transition-state theory on r²SCAN+rVV10 run on m-HfO₂(-111) with surface hydroxyls present as bridging OH (2.3 nm⁻²) and terminal OH (2.3 nm⁻²), reaction Ru(tmm)(CO)3 → Ru(tmm)(CO)2* + CO (Ru(tmm)(CO)3 = tricarbonyl(trimethylenemethane)ruthenium) at a full inhibitor layer of (dimethylamino)trimethylsilane (bound by SiMe3(NMe2) + H* → SiC3H9* + C2H7N; 3.1 per nm²), 1.31 nm² cell, gas at 10 Pa (remark: not checked against measurements; from a constrained structure, not a true saddle; with estimated vibrations) finished: Arrhenius activation energy for reaction from the adsorbed state (250 °C) = 4.82 eV, base-10 logarithm of the Arrhenius A factor for reaction from the adsorbed precursor state in s⁻¹ at 250 °C = 12.8, lg(k/s⁻¹) for the reaction starting from the adsorbed state, 250 °C = -33.7, log10 of the reaction probability per surface collision at 250 °C = -48.1